Calculated properties

r²SCAN on HSE06 geometries gives an O self-interstitial (O<sub>i</sub>) in rutile SnO<sub>2</sub> (charge +1, spin 1/2, about C1 symmetry, nucleus: Sn with 7 O at 1.94 to 2.34 Å, 2.28 Å from the atom with the most spin) (remark: the isotropic part lacks core polarization) an a<sub>iso</sub>(¹¹⁹Sn) of -16.5 MHz and an anisotropic ¹¹⁹Sn hyperfine coupling constant b (A∥ = a + 2b) of 0.47 MHz.